CuCr3P4O16 (No. 6), calculated at 300 K / r2SCAN+U / frequency ω at which the normalized cumulative κ_L of 100 nm grains reaches 50% 99 cm^-1 / frequency ω at which the normalized cumulative κ_L of 100 nm grains reaches 90% 197 cm^-1
Pt2Se3S (No. 164), calculated at 600 K / r2SCAN+rVV10 / frequency ω at which the normalized cumulative κ_L of 100 nm grains reaches 50% 69 cm^-1 / frequency ω at which the normalized cumulative κ_L of 100 nm grains reaches 90% 130 cm^-1
Gd2MoO3(SeO3)3 (P-1), at 300 K / r2SCAN / frequency ω at which the normalized cumulative κ_L of 100 nm grains reaches 50% 53 cm^-1 / frequency ω at which the normalized cumulative κ_L of 100 nm grains reaches 90% 134 cm^-1
Ba3MgTa2O9 (P-3m1), at 600 K / r2SCAN / frequency ω at which the normalized cumulative κ_L of 100 nm grains reaches 50% 83 cm^-1 / frequency ω at which the normalized cumulative κ_L of 100 nm grains reaches 90% 346 cm^-1